DFT results

HSE06 predicts that a substitutional magnesium impurity at the gallium site neighboring a substitutional aluminum impurity at the gallium site in Ga1 N1 (charge 0, spin 1/2, about C1 symmetry, nucleus: Ga with 4 N at 1.91 to 1.96 Å, 1.91 Å from the atom with the most spin, the lower in isotropic coupling's size of 2 such) (remark: may not be the lowest state of this charge; not fully relaxed; the cell is far too small for this state; the isotropic part lacks core polarization) has an isotropic ⁶⁹Ga hyperfine coupling a of -33.6 MHz and an axial ⁶⁹Ga hyperfine coupling b (A∥ = a + 2b) of 1.08 MHz. HSE06 gives a substitutional zinc impurity at the gallium site neighboring a substitutional tin impurity at the gallium site in β-Ga2O3 (charge +1, spin 1/2, on the Ga site with 4 O at a mean 1.84 Å and the Ga site with 6 O at a mean 2.00 Å, about Cs symmetry, nucleus: Ga with 4 O at 1.83 to 1.87 Å, 4.44 Å from the atom with the most spin, mean of 2 alike) (remark: the isotropic part lacks core polarization) an isotropic ⁶⁹Ga hyperfine coupling a of -3.33 MHz and an axial ⁶⁹Ga hyperfine coupling b (A∥ = a + 2b) of 0.76 MHz. DD-PBE0 on HSE06 geometries gives a substitutional sulfur impurity at the arsenic site neighboring a substitutional nitrogen impurity at the arsenic site in As1 Ga1 (charge 0, spin 1/2, about Cs symmetry, nucleus: Ga with 1 N at 2.05 Å and 3 As at 2.48 to 2.51 Å, 3.38 Å from the atom with the most spin) (remark: this charge is never the stable one; probably depends on the cell's size; the isotropic part lacks core polarization) an isotropic ⁶⁹Ga hyperfine coupling a of 312 MHz and an axial ⁶⁹Ga hyperfine coupling b (A∥ = a + 2b) of 5.33 MHz.